cubic B3 Li1 N6 Sr4 (space group Im-3m) | DFT-r2SCAN | bulk modulus: 80 GPa